Computed values

ZnBe3Se4 (space group P-43m); r2SCAN meta-GGA; density: 4.57 g/cm³; energy above competing phases: 25 meV/atom; cohesive energy: 3.76 eV/atom
CdGa2SiP4 (space group P-42m); r2SCAN meta-GGA; density: 4.03 g/cm³; energy above competing phases: 72 meV/atom; cohesive energy: 3.46 eV/atom
Zr3Ti2Pt3 (space group P6_3/mcm); r2SCAN meta-GGA; density: 10.76 g/cm³; cohesive energy: 6.40 eV/atom; states at Fermi level: 0.695 per eV per atom
LaO(O2) (space group C2/m); r2SCAN+rVV10; density: 5.88 g/cm³; energy above competing phases: 66 meV/atom; cohesive energy: 5.54 eV/atom
Hg3V2O6 (space group P2_1/c); r2SCAN meta-GGA; density: 7.68 g/cm³; energy above competing phases: 3 meV/atom; cohesive energy: 4.23 eV/atom
Sc3Ti4N7 (space group R3); r2SCAN meta-GGA; density: 4.94 g/cm³; energy above competing phases: 13 meV/atom; cohesive energy: 6.63 eV/atom; states at Fermi level: 0.34 per eV per atom
ZrSiTe (space group P4/nmm); r2SCAN+rVV10; density: 6.12 g/cm³; energy above competing phases: -46 meV/atom; cohesive energy: 5.35 eV/atom; states at Fermi level: 0.21 per eV per atom; vs lab value: density = 6.309 g/cm³ (tetragonal, X-ray density from lattice parameters)
Cs2ZnGeTe4 (space group C2/c); r2SCAN+rVV10; density: 4.86 g/cm³; energy above competing phases: -2 meV/atom; cohesive energy: 2.92 eV/atom
K3Y2ScS6 (space group C2); r2SCAN meta-GGA; density: 2.95 g/cm³; cohesive energy: 4.84 eV/atom
titanium nitride fluoride (space group Pmmn); rev-vdW-DF2; density: 3.83 g/cm³; energy above competing phases: 75 meV/atom
Hg3Zn4Se7 (space group P6_3); r2SCAN meta-GGA; density: 6.61 g/cm³; energy above competing phases: 16 meV/atom; cohesive energy: 2.37 eV/atom
rock-salt magnesium selenide; r2SCAN meta-GGA; density: 4.18 g/cm³; energy above competing phases: 11 meV/atom; cohesive energy: 3.58 eV/atom; vs lab value: density = 4.27 g/cm³ (halite type); MgSe (phase not stated): cohesive energy = 662 kJ/mol (heats of formation)